Calculated properties

Task: estimate the PBEsol+SOC result for Hf2TeSe6 (space group P-31m).
Answer: mean electron effective mass 5.31 electron masses

Task: estimate the DFT-PBEsol result for Cd6BeTe7 (space group R3m).
Answer: mean electron effective mass 0.07 electron masses

Q: What does vdW-DF give for Na5H4F (space group R-3m) (+1% biaxial strain in the (0001) plane, other dimensions held)?
A: The mean electron effective mass is 0.54 electron masses.

Q: What does DFT-HSE06 give for BAl2N2As (space group P3m1)?
A: The mean electron effective mass is 0.28 electron masses.